ZrCoSi (Pnma), (010) surface, 5.7 Å film by r2SCAN+rVV10 → work function 4.29 eV
(100)-oriented AgCu4Al2 surface (I4/mmm, #139), 4.5 Å thick film by HSE06 hybrid DFT (remark: doubtful: it includes the strain energy of another functional's geometry) → surface formation energy 1.41 J/m^2